{"formula": "an O vacancy in amorphous Sn-Zn oxide (Sn:Zn = 1:2)", "case": "mean over sites", "xc": "DD-PBE0", "remark": "a learned potential made the glass; not checked against measurements", "lowest single-hop barrier (charge +2, the vacancy moves) [eV]": 0.52}
{"formula": "Cl interstitial in 2:1:2 (In:Ga:Zn) amorphous In-Ga-Zn oxide", "case": "mean value over the sites", "xc": "DD-PBE0", "remark": "a learned potential made the glass; not checked against measurements; a lower hop is often missed; one hop doesn't show how mobile it is", "lowest single-hop barrier (charge -1, Cl moves to another place) [eV]": 1.34}
{"formula": "H at an O vacancy site in amorphous In Si oxide with In and Si in the atomic ratio 14:1", "case": "mean value over the sites", "xc": "HISS", "remark": "a learned potential made the glass; not checked against measurements; in r2SCAN it would probably ionise first at some sites", "lowest single-hop barrier (charge +1, from H on metal to a hydroxyl) [eV]": 1.26, "lowest single-hop barrier (charge +1, H moves among the metals) [eV]": 1.50}
{"formula": "interstitial hydrogen in amorphous indium niobium oxide (In:Nb = 5:1)", "case": "mean value over the sites", "xc": "HSE06 hybrid DFT", "remark": "a learned potential made the glass; not checked against measurements; only 4 of 12 sites gave a value; in r2SCAN it would probably ionise first at some sites", "lowest single-hop barrier (charge -1, from H on metal to a hydroxyl) [eV]": 0.95}
{"formula": "an O vacancy in amorphous In-Ge oxide (In:Ge = 5:1)", "case": "mean over sites", "xc": "DD-PBE0", "remark": "a learned potential made the glass; not checked against measurements; only 10 of 24 sites gave a value; in r2SCAN it would probably ionise first at most sites; a larger cell would probably lower r2SCAN's barrier at most sites", "lowest single-hop barrier (charge 0, the vacancy moves) [eV]": 1.99}
{"formula": "interstitial hydrogen in amorphous tin zinc oxide (Sn:Zn = 1:1)", "case": "mean value over the sites", "xc": "HSE06 (relaxed in HSE06)", "remark": "a learned potential made the glass; not checked against measurements; in r2SCAN it would probably ionise first at some sites", "lowest single-hop barrier (charge -1, H moves among the metals) [eV]": 0.96}
{"formula": "O vacancy in amorphous In2O3 (in cells of 150 atoms)", "case": "mean value over the sites", "xc": "HSE06 hybrid DFT", "remark": "a learned potential made the glass; not checked against measurements", "lowest single-hop barrier (charge +2, the vacancy moves) [eV]": 0.59}
{"formula": "interstitial hydrogen in amorphous indium titanium oxide (In:Ti = 5:1)", "case": "mean value over the sites", "xc": "HSE06 (relaxed in HSE06)", "remark": "a learned potential made the glass; not checked against measurements; only 6 of 18 sites gave a value", "lowest single-hop barrier (charge -1, from H on metal to a hydroxyl) [eV]": 0.98}
{"formula": "O interstitial in 1:3:6 (In:Ga:Zn) amorphous In-Ga-Zn oxide", "case": "mean value over the sites", "xc": "HSE06 hybrid DFT", "remark": "a learned potential made the glass; not checked against measurements; it may sooner change its charge at some sites; a lower hop is often missed", "lowest single-hop barrier (charge -2, the spare oxide ion moves on) [eV]": 0.79}
{"formula": "interstitial H in amorphous In-Ga-Sn-Zn oxide (In:Ga:Sn:Zn = 2:1:1:2)", "case": "mean over sites", "xc": "HSE06 (relaxed in HSE06)", "remark": "a learned potential made the glass; not checked against measurements; in r2SCAN it would probably ionise first at some sites", "lowest single-hop barrier (charge -1, H moves among the metals) [eV]": 0.98}
{"formula": "H interstitial in 1:2:4 (Al:Sn:Zn) amorphous Al-Sn-Zn oxide", "case": "mean value over the sites", "xc": "DD-PBE0", "remark": "a learned potential made the glass; not checked against measurements; in r2SCAN it would probably ionise first at some sites", "lowest single-hop barrier (charge -1, H moves among the metals) [eV]": 0.74}
{"formula": "one H atom captured by and sitting in an O vacancy of amorphous SnO₂", "case": "mean value over the sites", "xc": "DD-PBE0", "remark": "a learned potential made the glass; not checked against measurements; in r2SCAN it would probably ionise first at some sites", "lowest single-hop barrier (charge +1, from H on metal to a hydroxyl) [eV]": 0.86, "lowest single-hop barrier (charge +1, H moves among the metals) [eV]": 1.59}
{"formula": "interstitial fluorine in amorphous gallium zinc oxide (Ga:Zn = 2:1)", "case": "mean value over the sites", "xc": "r2SCAN meta-GGA", "remark": "a learned potential made the glass; not checked against measurements; a lower hop is often missed; one hop doesn't show how mobile it is", "lowest single-hop barrier (charge -1, F moves to another place) [eV]": 0.70}
{"formula": "interstitial F in amorphous In-Ga-Zn oxide (In:Ga:Zn = 2:3:1)", "case": "mean over sites", "xc": "r2SCAN meta-GGA", "remark": "a learned potential made the glass; not checked against measurements; a lower hop is often missed; one hop doesn't show how mobile it is", "lowest single-hop barrier (charge -1, F moves to another place) [eV]": 1.10}
{"formula": "interstitial O in amorphous InGaZnO4 (cooled at 270 K/ps)", "case": "mean over sites", "xc": "HSE06 (relaxed in HSE06)", "remark": "a learned potential made the glass; not checked against measurements; it may sooner change its charge at some sites; a lower hop is often missed", "lowest single-hop barrier (charge -2, the spare oxide ion moves on) [eV]": 0.79}
{"formula": "O interstitial in 1:1:2 (In:Ga:Zn) amorphous In-Ga-Zn oxide", "case": "mean value over the sites", "xc": "HISS", "remark": "a learned potential made the glass; not checked against measurements; it may sooner change its charge at most sites; a lower hop is often missed", "lowest single-hop barrier (charge 0, the O-O bond passes to another pair of O) [eV]": 1.80}
{"formula": "O interstitial in 4:2:3 (In:Ga:Zn) amorphous In-Ga-Zn oxide", "case": "mean value over the sites", "xc": "HSE06 (relaxed in HSE06)", "remark": "a learned potential made the glass; not checked against measurements; it may sooner change its charge at most sites; a lower hop is often missed", "lowest single-hop barrier (charge 0, the O-O bond passes to another pair of O) [eV]": 1.37}
{"formula": "oxygen vacancy in amorphous In–Ga–Zn–O (In:Ga:Zn = 10:1:1)", "case": "3 sites averaged, 3 In and 1 Zn around the O site", "xc": "HSE06 hybrid DFT", "remark": "a learned potential made the glass; not checked against measurements", "lowest single-hop barrier (charge +2, the vacancy moves) [eV]": 0.90}
{"formula": "interstitial chlorine in amorphous indium gallium oxide (In:Ga = 1:1)", "case": "mean value over the sites", "xc": "HSE06 hybrid DFT", "remark": "a learned potential made the glass; not checked against measurements; a lower hop is often missed; one hop doesn't show how mobile it is", "lowest single-hop barrier (charge -1, Cl moves to another place) [eV]": 1.39}
{"formula": "F interstitial in 2:1:3 (In:Ga:Zn) amorphous In-Ga-Zn oxide", "case": "mean value over the sites", "xc": "HISS", "remark": "a learned potential made the glass; not checked against measurements; a lower hop is often missed; one hop doesn't show how mobile it is", "lowest single-hop barrier (charge -1, F moves to another place) [eV]": 1.00}